Compound, System, Method, Remark, Shortest Ga-As bond distance [Å], Length of the longest gallium–arsenic bond [Å], r(Ga_surf–N_ads) [Å]
GaAs(110) (clean surface), "surface Ga atom (bonded to 3 As, and to N of the adsorbate; 0.2 Å below the adsorbate-free surface's top heavy atom; one of 2 alike) beside intact adsorbed Sn(NMe2)4, surface coverage 0.74 nm⁻²", r²SCAN+rVV10, "partly dissociated, with a bond stretched by over 18%", 2.43, 2.48, 2.02